DFT (r2SCAN) predicts that Mg₃NF₃ (Pm-3m, No. 221) has a modulus of rigidity (G) of 92 GPa and an elastic modulus of 220 GPa. DFT (r2SCAN) gives In₂GeS₄ (C2/m, No. 12) a modulus of rigidity (G) of 28 GPa and an elastic modulus of 73 GPa. DFT (r2SCAN) gives Li₃TbP₂ (P-3m1, No. 164) a modulus of rigidity (G) of 57 GPa and an elastic modulus of 132 GPa. DFT (r2SCAN) predicts that PrFeGe₃ (I4mm, No. 107) has a modulus of rigidity (G) of 51 GPa and an elastic modulus of 127 GPa. DFT (PBEsol) predicts that Ti₂AlC MAX phase (P6₃/mmc, No. 194) has a modulus of rigidity (G) of 120 GPa and an elastic modulus of 282 GPa. When it is measured, the shear modulus is 118 GPa and the Young's modulus is 277 GPa (MAX phase). r2SCAN+U gives MnGa2O4 (Fd-3m) a modulus of rigidity (G) of 70 GPa and an elastic modulus of 185 GPa. DFT (r2SCAN) predicts that Al₂Si₂O₇ (P2₁/c, No. 14) has a modulus of rigidity (G) of 88 GPa and an elastic modulus of 221 GPa. DFT (r2SCAN) predicts that MoZn₆ (Fm-3m, No. 225) has a modulus of rigidity (G) of 53 GPa and an elastic modulus of 136 GPa. DFT (r2SCAN) gives Sm2Te3 (Pnma) a modulus of rigidity (G) of 28 GPa and an elastic modulus of 72 GPa. DFT (r2SCAN) predicts that BaIn₂Te₂S₂ (Cccm, No. 66) has a modulus of rigidity (G) of 14 GPa and an elastic modulus of 35 GPa. DFT (r2SCAN) predicts that CeV2O5 (Pbam) has a modulus of rigidity (G) of 74 GPa and an elastic modulus of 195 GPa. r2SCAN+rVV10 predicts that Ag₂MgSnTe₄ (I-42m, No. 121) has a modulus of rigidity (G) of 12 GPa and an elastic modulus of 33 GPa. DFT (r2SCAN) predicts that In₂Ga₄O₉ (P-3c1, No. 165) has a modulus of rigidity (G) of 84 GPa and an elastic modulus of 223 GPa. DFT (r2SCAN) predicts that Cu(BF₄)F (C2/c, No. 15) has a modulus of rigidity (G) of 12 GPa and an elastic modulus of 31 GPa. DFT (r2SCAN) gives Hf₂CoIn (P4/mmm, No. 123) a modulus of rigidity (G) of 42 GPa and an elastic modulus of 113 GPa. r2SCAN+rVV10 gives CdBi₂ (I4₁22, No. 98) a modulus of rigidity (G) of 8 GPa and an elastic modulus of 23 GPa. DFT (r2SCAN) predicts that B32 sodium thallide has a modulus of rigidity (G) of 9 GPa and an elastic modulus of 25 GPa. DFT (r2SCAN) predicts that MoMn₃B₄ (Pmm2, No. 25) has a modulus of rigidity (G) of 192 GPa and an elastic modulus of 460 GPa. DFT (r2SCAN) predicts that Hf₄C₃ (C2/m, No. 12) has a modulus of rigidity (G) of 132 GPa and an elastic modulus of 324 GPa. DFT (r2SCAN) predicts that ZnTi₆N₄ (Cmcm, No. 63) has a modulus of rigidity (G) of 128 GPa and an elastic modulus of 320 GPa. DFT (r2SCAN) gives PrTa₃O₉ (P2₁/m, No. 11) a modulus of rigidity (G) of 92 GPa and an elastic modulus of 229 GPa. DFT (PBEsol) gives HfMoO₄ (C2/m, No. 12) a modulus of rigidity (G) of 93 GPa and an elastic modulus of 235 GPa. DFT (PBEsol) predicts that Sc6CP2 (P21/c) has a modulus of rigidity (G) of 57 GPa and an elastic modulus of 141 GPa. r2SCAN+rVV10 predicts that Re2SeS3 (P-1) has a modulus of rigidity (G) of 37 GPa and an elastic modulus of 91 GPa.